v2-sregTM predicts that SrLaRu2Ge2 (space group P4mm) has a N(E) within ~0.2 eV of E_F of 0.751 states/eV per atom.